{"formula": "gas-phase abstraction Ru(acac)2(CO)2 + OH → Ru(CH3C(O)CHC(CH2)O)(acac)(CO)2 + H2O", "case": "acac: acetylacetonate", "xc": "ωB97X-D3(BJ)", "q_Hirshfeld(Ru) in product 1 [e]": 0.45, "length of the newly formed O–H bond in the second product [angstrom]": 0.96, "Mayer bond order (MBO) of the newly formed O–H bond in the second product": 1.00, "Hirshfeld charge of the oxygen atom in the second product [e]": -0.33}